amorphous SiO<sub>2</sub> with a surface OH concentration of 4.1 per nm², reaction O-H* + O-AlMe(OiPr)* → (O)2Al(OiPr)* + CH4 (later ligand exchange; following O-H* + AlMe2(OiPr) → O-AlMe(OiPr)* + CH4; the grafted Al is bonded to one O and one OH of the surface), 1.45 nm² slab cell by HSE06-D3(BJ)//r2SCAN+rVV10 (remark: not checked against measurements; one patch of a glass that a learned potential made) -> reaction energy (to the separated products) 0.02 eV, reaction energy (to the separated products, at the best site found) -0.12 eV
otherwise clean GaN(10-10), reaction H2(g) + CH3* → H* + CH4(g) (exchange with a surface group; the molecule's H atom bonds to the surface group's C atom, and the rest of the molecule stays on the surface) at a surface Ga atom, a neighbouring N bears H, 1.32 nm² cell by r2SCAN+rVV10 (remark: not checked against measurements) -> adsorption energy before reaction (negative if bound) -0.16 eV, reaction energy (from the separated reactants to the separated products) 0.37 eV, reaction energy (from the separated reactants to the adsorbed products, before desorption) 0.04 eV, desorption energy of the gaseous product 0.33 eV
gaseous SiHMe2Cl⁺, doublet, cation of: chlorodimethylsilane by ωB97X-D3(BJ) -> Hirshfeld charge on the Si atom 0.52 e, Hirshfeld charge on the lone H on the central Si 0.00 e, least positive Hirshfeld charge on one methyl ligand 0.10 e, most positive Hirshfeld charge on one methyl ligand 0.34 e, Hirshfeld charge on the Cl atom 0.05 e, Hirshfeld spin population on the Si atom 0.18
HfZrO<sub>4</sub> in Pc, Rh at the Hf position, polar orthorhombic phase, Hf and Zr in alternate (001) planes, charge -3, atom: Rh with 4 O at 2.00 to 2.08 Å and 2 Zr at 2.74 to 2.85 Å, part of the defect by PBEsol ΔSCF on r2SCAN geometries (remark: such values missed their lab check, which had only other elements) -> core-level Rh 3d binding-energy shift (relative to Rh on Hf's site at charge -1) -2.09 eV
h-BN in P6<sub>3</sub>/mmc, Pt at the B position by r2SCAN+rVV10 with HSE06 band edges -> zero phonon line (hole capture at charge -1) 3.14 eV, relaxation energy (hole capture at charge -1) 0.47 eV, mean phonon energy (hole capture at charge -1) 103 meV, lower bound on the Huang Rhys factor (hole capture at charge -1) 4.6, classical barrier to nonradiative capture (hole capture at charge -1) 3.78 eV, emission width at 300 K (hole capture at charge -1) 0.53 eV
am-InGaZnO<sub>4</sub>, Ga atom (bonded to 4 O; 3.47 Å from the defect) at interstitial H (charge -1; as H on metal; nearest metals Zn at 1.6 Å, In at 2.1 Å, Zn at 2.8 Å, In at 3.0 Å and Ga at 3.3 Å) by r²SCAN (remark: not checked against measurements; a learned potential made the glass; usually not the lowest form at this charge; without the cell's charged background, about 0.2 eV higher per unit of positive charge; with the core hole its sign may differ) -> initial-state Ga 1s binding-energy shift (relative to its element's mean in the defect-free film) 0.08 eV, initial-state Ga 1s binding-energy shift (relative to the same atom without the defect) 0.00 eV
the gas-phase abstraction Si(OCH3)4 + H → Si(OCH2)(OCH3)3 + H2 by transition-state theory with Eckart tunneling on PBE0-D3(BJ)//ωB97X-D3(BJ) -> log10 of the rate constant in cm³ molecule⁻¹ s⁻¹ (100 °C, high-pressure limit) -12.5, log10 of the rate constant in cm³ molecule⁻¹ s⁻¹ (200 °C, high-pressure limit) -12.1, log10 of the rate constant in cm³ molecule⁻¹ s⁻¹ (300 °C, high-pressure limit) -11.7, log10 of the rate constant in cm³ molecule⁻¹ s⁻¹ (400 °C, high-pressure limit) -11.5
transfer of one H atom from adsorbed cyclo[C(CHCH)CHCHCHCH] to the surface, giving cyclo[C(CHC)CHCHCHCH]*, on the aluminum-terminated (100) facet of RuAl by harmonic transition-state theory on r2SCAN+rVV10//rev-vdW-DF2 (remark: the same calculation in rev-vdW-DF2 missed its lab check on barriers) -> log10 of the forward rate constant in s⁻¹ (200 °C) 3.0, log10 of the forward rate constant in s⁻¹ (300 °C) 4.7, log10 of the forward rate constant in s⁻¹ (400 °C) 5.9, log10 of the backward rate constant in s⁻¹ (300 °C, per site at unit coverages) 11.2
α-Ge, substitutional Y impurity, charge state +1, Y relaxed off-center by HSE06 (remark: from a small supercell, whose images affect the defect strongly; rough, as an atom is too loosely held to be harmonic) -> stretching force constant between Y and Ge (the 2 nearest Ge among the neighbors of Y and of its starting site) 5.9 eV/Å², stretching force constant between Y and Ge (the 3rd to 4th nearest Ge among the neighbors of Y and of its starting site) 4.7 eV/Å²
clean Mo(110) single-crystal surface, ordered monolayer of the alkyne C20H38 (R-C≡CH → RCC* + ½ H2, R = octadecyl), grafting density 4.77 molecules/nm², 1 per simulation cell by rev-vdW-DF2 (remark: this kind of calculation missed its lab check; such changes were mostly too negative) -> change in work function on coating -0.86 eV
Pd2Ga in Pnma, r2SCAN structure, axes b < a < c by r²SCAN -> product ρλ of resistivity and mean free path (constant mean free path, along a) 20.8 ×10⁻¹⁶ Ω m², product ρλ of resistivity and mean free path (constant mean free path, along b) 11.2 ×10⁻¹⁶ Ω m², product ρλ of resistivity and mean free path (constant mean free path, along c) 10.6 ×10⁻¹⁶ Ω m², product ρλ of resistivity and mean free path (constant mean free path, from the conductivity's mean over directions) 12.9 ×10⁻¹⁶ Ω m²
initially clean Cu(110) after adsorption of 2.8 I atoms per nm², reaction 1/2 I2(g) → I(surface), lateral cell area of 0.72 nm² by RPBE//r2SCAN+rVV10 (remark: r2SCAN+rVV10 missed its lab check) -> mean reaction energy (from zero up to this coverage) -1.44 eV, mean reaction energy (from 1.4 per nm² up to this coverage) -1.50 eV
C in place of one Rh atom in the top plane of the stepped Rh(211) surface, C relaxes off the site by rev-vdW-DF2 (remark: this method missed its lab check on pure metals) -> substitution energy (C taken from gaseous CH4 minus 2 H2, Rh returned to solid Rh) 1.38 eV, segregation energy (from the like site 4.5 Å deep, negative if this site is favored) -2.13 eV
self-trapped holes (a peroxide at charge +2) in amorphous In-Ga-Zn oxide (In:Ga:Zn = 3:2:1), on atoms within a few Å of an O site at the top of the valence band, originally bonded to In at 2.01 Å, In at 2.04 Å, In at 2.11 Å by DD-PBE0 (remark: a learned potential made the glass; not checked against measurements, and a related check on crystals missed; one site in one model) -> transition level below conduction band (+2/0) 1.74 eV, transition level above valence band (+2/0) 1.50 eV
monoclinic As<sub>2</sub>Se<sub>3</sub> in P2<sub>1</sub>/c, B interstitial by HSE06 (remark: a lower state may be missing; this method missed its lab check on levels) -> zero phonon line (hole capture at charge 0) 1.09 eV, relaxation energy (hole capture at charge 0) 0.52 eV, mean phonon energy (hole capture at charge 0) 12 meV, lower bound on the Huang Rhys factor (hole capture at charge 0) 42.4, classical barrier to nonradiative capture (hole capture at charge 0) 0.15 eV, emission peak if radiative (hole capture at charge 0) 0.56 eV
hydrogenated amorphous silicon carbonitride (SiCN:H) with 39% H (modelled as Si36N22C28H54), reaction Si-C + NH3 → Si-NH2 + H-C of one molecule with one Si-C bond, at one 1.92 Å bond picked for a low transition state, with the attacked Si bonded to 2 N and 2 C, and the leaving C to 1 H and 3 Si at angles of 93°, 102° and 146° to the bond by rev-vdW-DF2 on r2SCAN+rVV10 geometries (remark: not checked against measurements; the glass is a bond-switching model) -> energy of the molecule beside the bond before it reacts (relative to the free gas and the empty glass) -0.45 eV
gaseous ScH3, name: scandium trihydride by ωB97X-D3(BJ) -> harmonic wavenumber (mode 1 of 6 in ascending order) 191 cm-1, harmonic wavenumber (mode 2 of 6 in ascending order) 596 cm-1, harmonic wavenumber (mode 3 of 6 in ascending order) 596 cm-1, harmonic wavenumber (mode 4 of 6 in ascending order) 1557 cm-1, harmonic wavenumber (mode 5 of 6 in ascending order) 1558 cm-1, harmonic wavenumber (mode 6 of 6 in ascending order) 1652 cm-1
OH-terminated amorphous HfO<sub>2</sub> (6.7 OH nm⁻²), butanoic acid adsorbed, lateral cell area: 1.19 nm² by r2SCAN+rVV10 (remark: not checked against measurements; one patch of a glass that a learned potential made) -> molecular adsorption energy (negative if bound) -1.59 eV
aluminum–iodine neutral-atom pair in isolation, most stable electronic state found within the spin-unrestricted approach by scalar-relativistic r2SCAN -> expectation value of S² (1.2 Å apart) 0.00, expectation value of S² (1.3 Å apart) 0.00, expectation value of S² (1.4 Å apart) 0.00, expectation value of S² (1.5 Å apart) 0.00, expectation value of S² (1.6 Å apart) 0.00, expectation value of S² (1.8 Å apart) 0.00
non-crystalline In–Ga–Zn oxide with [In]:[Ga]:[Zn] = 10:1:1, O atom (bonded to 3 In and 1 Ga; 3.67 Å from the defect) at interstitial H (charge -1; as a hydroxyl; nearest metals Ga at 2.4 Å, In at 2.4 Å, Zn at 2.6 Å, In at 2.8 Å and In at 3.1 Å) by r²SCAN (remark: not checked against measurements; a learned potential made the glass; metals trap two of the electrons, and in HSE06 such forms are almost never as stable as charge +1; includes a lasting rearrangement of the glass; without the cell's charged background, about 0.2 eV higher per unit of positive charge; with the core hole its sign may differ) -> initial-state O 1s binding-energy shift (relative to its element's mean in the defect-free film) 0.28 eV, initial-state O 1s binding-energy shift (relative to the same atom without the defect) -0.15 eV
non-crystalline In–Ga–Zn oxide with [In]:[Ga]:[Zn] = 4:1:1, In atom (with a share of the trapped electrons; neighbours O at 2.12, 2.17, 2.17, 2.33 and 2.47 Å; nearest metal In at 3.16 Å; 2.07 Å from the defect) at an O vacancy (charge 0; the missing O was bonded to 3 In and 1 Zn; nearest metals In at 1.7 Å, In at 2.1 Å, Zn at 2.3 Å, In at 2.4 Å and Zn at 3.3 Å) by HSE06 on r2SCAN geometries (remark: such values missed their lab check, which had only other elements; a learned potential made the glass; it may ionize in a larger cell) -> quadrupole coupling C_Q of ¹¹⁵In 274 MHz, field-gradient asymmetry η 0.61
aqueous cleavage of the Ga-O bond of Ga(OH)2(H2O)-OIn(OH)2(H2O) (a cluster model of an oxide of In, Ga, Zn or Sn, such as IGZO or ITO) by oxalic acid, plus 3 explicit H2O, etchant conc. 1 M, route beginning with attachment of the incoming group to the metal by ωB97M-V/SMD//B3LYP-D4 (remark: this method missed its lab check; the metal has fewer neighbors than in many solids, so may react far more easily than its film; the metal may hold too few waters; ωB97M-V's barriers on metals are below measured ones; forms with a further bridge, which can be much lower, were left out) -> gas-phase electronic part of the Gibbs energy barrier at 25 °C 69.5 kJ/mol, continuum solvation part of the Gibbs energy barrier at 25 °C -22.7 kJ/mol, zero-point part of the Gibbs energy barrier at 25 °C -2.6 kJ/mol, thermal enthalpy part of the Gibbs energy barrier at 25 °C 0.2 kJ/mol, entropic (-TΔS) part of the Gibbs energy barrier at 25 °C -1.4 kJ/mol
gas-phase reaction Fe(C6H6)(chd) → Fe(C6H6) + chd, chd: 1,3-cyclohexadiene by a collision-limit estimate on ωB97M(2)//PBE0-D3(BJ) (remark: not checked against measurements; the functionals disagree widely; far from the other functionals) -> log10 of an upper bound on the high-pressure rate constant in s⁻¹ (200 °C) -26.2, log10 of an upper bound on the high-pressure rate constant in s⁻¹ (300 °C) -18.1, log10 of an upper bound on the high-pressure rate constant in s⁻¹ (400 °C) -12.4
titanium-doped HfO<sub>2</sub>, monoclinic P21/c polymorph, 37.5% cation-site doping, fully relaxed Hf<sub>20</sub>Ti<sub>12</sub>O<sub>64</sub> supercell, one special quasi-random structure by r2SCAN+rVV10 -> density 8.277 g/cm³, effective polar phonon frequency 330 cm-1